DFT results

1. C6H8Al2O4 (P-1, triclinic), uniaxial strain ∥ [001]: +2%, transverse dimensions constant: HSE06+D3(BJ) calculated band gap 3.74 eV
2. La2FeGaC (P4/mmm, tetragonal), cell parameters taken from Sc2FeGaC: HSE06 hybrid DFT calculated band gap 0.00 eV